First-principles data

| Compound | Symmetry | System | Theory | Remark | Total magnetic moment per atom [μ_B/atom] | experiment |
|---|---|---|---|---|---|---|
| CoPtCu6 | P-6m2, No. 187 | (0001) plane strained biaxially by +1.5%, remaining dimensions unchanged | PBE | - | 0.2 | - |
| AgFe2Al3O8 | R3m, No. 160 | - | r2SCAN | - | 0.0 | - |
| face-centered cubic cobalt | - | - | PW91 | - | 1.7 | saturation moment per atom = 1.7 μB (close-packed cubic) |
| CsNiCl3 | P63/mmc | +2.4% uniaxial strain along [0001] | PBEsol+U | - | 0.4 | - |
| VNbO4 | Pc | +1.6% biaxial strain in the (001) plane, other dimensions held | PBEsol | - | 0.3 | - |
| MoReS4 | P-6m2, No. 187 | at the lattice parameters of MoReSe4 | r2SCAN+rVV10 | - | 0.1 | - |
| FePtPdNi | Pmmm, No. 47 | (001) biaxial strain, ε = +3% | PBEsol | - | 1.2 | - |
| Heusler MoCo2Si | Fm-3m | - | PBEsol | doubtful | 0.6 | - |
| MnCoAs | P4/nmm, No. 129 | - | r2SCAN | - | 1.1 | - |
| AgCu3Co2Sb2 | R3m, No. 160 | - | PBEsol | - | 0.0 | - |
| MgCuZn2O4 | Pm, No. 6 | - | PBEsol | - | 0.1 | - |
| NaNiO2 (sodium nickel oxide) | P21/c, No. 14 | (001) plane strained biaxially by +3%, remaining dimensions unchanged | AM05 | - | 0.2 | - |
| Sr4VTaO8 | Cmmm, No. 65 | - | r2SCAN | - | 0.0 | - |
| BaEuSi4 | P-3m1 | - | r2SCAN+rVV10 | - | 1.2 | - |
| Ti2Nb3VN6 | Cm, No. 8 | - | PBEsol | - | 0.0 | - |
| WMo2VS8 | P3m1, No. 156 | (0001) plane strained biaxially by +3%, remaining dimensions unchanged | PBE | - | 0.1 | - |
| RuNi2Ga | Fm-3m, No. 225 | at a pressure of 8 GPa | PBE | - | 0.3 | - |
| FeNbO4 (iron(III) niobate) | F222, No. 22 | - | PBE | - | 0.0 | - |
| TaVSe5 | Pm | at 1 GPa | PBE | - | 0.1 | - |
| Fe2Ni3Ga3Ge2 | Cmcm, No. 63 | - | PBE | - | 0.2 | - |
| FePO4 | Cmcm | - | PBE | not the ground state | 0.8 | - |
| α-iron | - | - | PBE | - | 2.2 | saturation moment per atom = 2.22 μB (ground state) |
| Co2InGe | Fm-3m, No. 225 | - | PBE | - | 0.3 | - |
| manganese metagermanate ilmenite | - | uniaxial [0001] strain of +1% | PBEsol | - | 0.0 | - |